Calculated properties

triclinic CuF12Pt2 in P-1
functional: r2SCAN+U+rVV10
magnetization: 0.19 T
spin polarization ratio at the Fermi level: -100 %

orthorhombic Gd5Sn4 in Pnma
functional: r2SCAN meta-GGA
magnetization: 1.71 T
spin polarization ratio at the Fermi level: 100 %

monoclinic AuFeSb6 in C2/m
functional: r2SCAN+rVV10
magnetization: 0.038 T
spin polarization ratio at the Fermi level: 33 %

La5Ag in Cm
functional: r2SCAN meta-GGA
magnetization: 0.002 T
spin polarization ratio at the Fermi level: 0.0 %